Calculated properties

According to GGA-PBEsol, the band of the wag of SiH2 bonded to Cl and Sn (one mode per cell) at the reacting site after the step SiH2Cl2(g) → SiH2Cl* + Cl* (at the two atoms of one dimer (bare Si and bare Sn)) on Si(001)-(2×1):H surface (termination intact outside the sites involved) (cell area 2.4 nm²) (remark: not checked against measurements; the product may have lower forms) has an IIR per cell (E ⊥ surface) of 130 km/mol.
According to GGA-PBEsol, the band of the antisymmetric N-C stretch of CH3 bonded to N (mixed with the skeletal bend at Si bonded to C, two N and O; the higher in wavenumber of 2 such; one mode per cell) at the reacting site after the step O-H* + SiMe2(NMe2)2 → O-SiMe(NMe2)2* + CH4 on α-cristobalite SiO2(101) with 4.9 single silanols per nm² (1.6 nm² cell) (remark: not checked against measurements; the product may have lower forms; rough, from few k-points) has a sum of the two in-plane components of the infrared intensity per cell of 41 km/mol.